{"compound": "keithconnite (Pd20Te7)", "system": "(01-12) face", "method": "r2SCAN", "remark": "on (01−12), next to Pd", "barrier to splitting adsorbed H2S in r2SCAN [eV]": 0.14, "energy of H2S's fragments side by side in r2SCAN [eV]": -1.00, "transition-state energy for splitting H2S in r2SCAN [eV]": -0.72}
{"compound": "Dy7InI8Cl16", "space_group": "P2", "system": "(101) surface", "method": "r2SCAN+rVV10", "surface energy [J/m2]": 0.09}
{"compound": "SrB5C2N2H3", "space_group": "P1", "method": "HSE06", "net moment [μB/atom]": 0.00}
{"compound": "MgNiAl6V8O32", "space_group": "P1", "method": "r2SCAN+rVV10", "net moment [μB/atom]": 0.00}
{"compound": "magnesium cadmium telluride MgCd3Te4", "space_group": "I-42m", "method": "r2SCAN", "energy of formation [eV/atom]": -0.69}
{"compound": "copper indium aluminum fluoride CuIn2Al2F15", "space_group": "P-1", "method": "HSE06", "calculated band gap [eV]": 3.74}
{"compound": "calcium hafnium nitride CaHf2N3", "space_group": "Immm", "method": "r2SCAN", "density [g/cm³]": 9.88, "cohesive energy [eV/atom]": 6.67, "states at Fermi level [per eV per atom]": 0.193}
{"compound": "Ac2Si2Se7", "space_group": "P21/c", "method": "r2SCAN", "shear modulus [GPa]": 14, "Young's modulus [GPa]": 37}